DFT results

We ran HSE06 on interstitial H near the interface of SiO2 on relaxed Si0.5Ge0.5(001) (1.0 Å into the amorphous SiO2 from interface 2, bonded to 1 Ge + 1 Si at charge +1, bonded to 1 Si at charge -1) (remark: one site in one model; a metastable level; this method missed its lab check) and found that its vertical trap level above EV of Si0.5Ge0.5, charge state -1 → 0 is 0.17 eV, its Franck-Condon shift in the final state of the -1 → 0 charge transition is 0.40 eV and its mass-weighted displacement ΔQ between charge states 0 and -1 is 4.3 amu^½ Å.